Computed values

Crystal & Space group & System & Theory & Remark & Mean density of states in a window of roughly ±0.2 eV centred on EF [states/eV per atom] \\
\hline
Pt2AuZn3 & P4/mmm, No. 123 & at p = 4.5 GPa & WC & - & 0.262 \\
LaRuP & P6_3/mmc, No. 194 & - & HSE06 & doubtful: the average over energy may be far from the value at the Fermi level itself, and can even change the other way & 0.704 \\